Simulation summary

| crystal | space group | case | theory | remark | result |
|---|---|---|---|---|---|
| 3C-SiC | F-43m | point defect Sc(Si), q = -1, without phonon-carrier scattering | HSE06 (partly with r2SCAN force constants) + T-matrix and Boltzmann transport | the same calculation in r2SCAN missed its lab check on dopants that give free carriers; the defect's scattering is probably a little low; may not be converged in the phonon mesh; from a small supercell, whose images affect the defect strongly | lattice thermal conductivity at 300 K (1e17 defects/cm³) 539 W/(m K); lattice thermal conductivity at 300 K (1e18 defects/cm³) 523 W/(m K); lattice thermal conductivity at 300 K (1e19 defects/cm³) 438 W/(m K); lattice thermal conductivity at 300 K (1e20 defects/cm³) 263 W/(m K); lattice thermal conductivity at 300 K (1e21 defects/cm³) 117 W/(m K) |
| sapphire (Al2O3) | - | point defect P(O), orientationally averaged, 1×10²⁰ cm⁻³ defects in the +5 charge state, P displaced on relaxation into an interstitial–vacancy-like pair, without phonon–carrier scattering | r2SCAN + T-matrix and Boltzmann transport | this method missed its lab check on dopants that give free carriers | lattice thermal conductivity at 300 K (with only the defect's mass change) 38.4 W/(m K) |
| C | Fd-3m | point defect Te(C), net charge -1 e, 1 unpaired e⁻, Te relaxed away from the ideal site, free-carrier scattering not included | r2SCAN + T-matrix and Boltzmann transport | this method missed its lab check on dopants that give free carriers; leaves out scattering by the defect's spin or reorientation | lattice thermal conductivity at 300 K (1e17 defects/cm³) 2300 W/(m K); lattice thermal conductivity at 300 K (1e18 defects/cm³) 2030 W/(m K); lattice thermal conductivity at 300 K (1e19 defects/cm³) 1140 W/(m K); lattice thermal conductivity at 300 K (1e20 defects/cm³) 323 W/(m K) |
| zinc-blende InP | F-43m | Si on In's site, charge +1, no free-carrier scattering | PBEsol (partly with r2SCAN force constants) + T-matrix and Boltzmann transport | the same calculation in r2SCAN missed its lab check on dopants that give free carriers; the defect's scattering is probably a little low | lattice thermal conductivity at 300 K (1e17 defects/cm³) 51.0 W/(m K); lattice thermal conductivity at 300 K (1e18 defects/cm³) 50.3 W/(m K); lattice thermal conductivity at 300 K (1e19 defects/cm³) 44.4 W/(m K); lattice thermal conductivity at 300 K (1e20 defects/cm³) 26.2 W/(m K); lattice thermal conductivity at 300 K (1e21 defects/cm³) 11.0 W/(m K) |
| zinc-blende AlSb | - | - | r2SCAN + Boltzmann transport (3- and 4-phonon and isotope scattering) | only informally compared with measurements | lattice thermal conductivity at 300 K (free paths limited by boundaries to 20 nm) 6.31 W/(m K); lattice thermal conductivity at 300 K (free paths limited by boundaries to 100 nm) 17.9 W/(m K); lattice thermal conductivity at 300 K (free paths limited by boundaries to 1000 nm) 42.6 W/(m K) |
| zinc-blende ZnTe | - | - | PBEsol (partly with r2SCAN force constants) + Boltzmann transport (3- and 4-phonon and isotope scattering) | well above measurements, though those samples conduct poorly | lattice thermal conductivity at 300 K (free paths limited by boundaries to 20 nm) 2.89 W/(m K); lattice thermal conductivity at 300 K (free paths limited by boundaries to 100 nm) 6.32 W/(m K); lattice thermal conductivity at 300 K (free paths limited by boundaries to 1000 nm) 13.5 W/(m K) |
| wurtzite AlN | - | point defect Mo(Al), q = +1, S = 2/2, n_def = 1×10²⁰ cm⁻³, without phonon–carrier scattering, orientational average | HSE06 (partly with r2SCAN force constants) + T-matrix and Boltzmann transport | the same calculation in r2SCAN missed its lab check on dopants that give free carriers; the defect's scattering is probably a little low; leaves out scattering by the defect's spin or reorientation | lattice thermal conductivity at 300 K (free paths limited by boundaries to 20 nm) 28.9 W/(m K); lattice thermal conductivity at 300 K (free paths limited by boundaries to 100 nm) 58.3 W/(m K); lattice thermal conductivity at 300 K (free paths limited by boundaries to 1000 nm) 88.2 W/(m K) |
| baddeleyite-type HfO2 | - | point defect Si(Hf), q = -2, defect density 1×10²⁰ cm⁻³, without phonon-carrier scattering, orientational average | HSE06 (partly with r2SCAN force constants) + T-matrix and Boltzmann transport | the same calculation in r2SCAN missed its lab check on dopants that give free carriers; the defect's scattering is probably a little low; the host's anharmonic force constants fit less well than usual | lattice thermal conductivity at 300 K (free paths limited by boundaries to 20 nm) 4.63 W/(m K); lattice thermal conductivity at 300 K (free paths limited by boundaries to 100 nm) 6.90 W/(m K); lattice thermal conductivity at 300 K (free paths limited by boundaries to 1000 nm) 9.48 W/(m K) |
| ZnInGaO4 | R3m | Ge on In's site, ordered model, charge +1, no free-carrier scattering, averaged over directions | HSE06 (partly with r2SCAN force constants) + T-matrix and Boltzmann transport | the same calculation in r2SCAN missed its lab check on dopants that give free carriers; the defect's scattering is probably a little low; the real, disordered material conducts heat much less well | lattice thermal conductivity at 300 K (1e17 defects/cm³) 25.4 W/(m K); lattice thermal conductivity at 300 K (1e18 defects/cm³) 25.4 W/(m K); lattice thermal conductivity at 300 K (1e19 defects/cm³) 25.2 W/(m K); lattice thermal conductivity at 300 K (1e20 defects/cm³) 23.5 W/(m K); lattice thermal conductivity at 300 K (1e21 defects/cm³) 17.1 W/(m K) |
| wurtzite GaN | P63mc | interstitial H, charge -1, no free-carrier scattering, 1e20 defects/cm³, averaged over directions | PBEsol (partly with r2SCAN force constants) + T-matrix and Boltzmann transport | the same calculation in r2SCAN missed its lab check on dopants that give free carriers; the defect's scattering is probably a little low | lattice thermal conductivity at 300 K (with only the defect's force-constant change, as if it had no mass) 151 W/(m K) |
| BN | F-43m | Be on B's site, charge -1, no free-carrier scattering, 1e20 defects/cm³ | r2SCAN + T-matrix and Boltzmann transport | this method missed its lab check on dopants that give free carriers; the defect's scattering is probably a little low | lattice thermal conductivity at 300 K (free paths limited by boundaries to 20 nm) 64.4 W/(m K); lattice thermal conductivity at 300 K (free paths limited by boundaries to 100 nm) 194 W/(m K); lattice thermal conductivity at 300 K (free paths limited by boundaries to 1000 nm) 455 W/(m K) |
| MgO | Fm-3m | - | HSE06 (partly with r2SCAN force constants) + Boltzmann transport (3- and 4-phonon and isotope scattering) | not checked against measurements | lattice thermal conductivity at 300 K (free paths limited by boundaries to 20 nm) 19.8 W/(m K); lattice thermal conductivity at 300 K (free paths limited by boundaries to 100 nm) 33.2 W/(m K); lattice thermal conductivity at 300 K (free paths limited by boundaries to 1000 nm) 45.5 W/(m K) |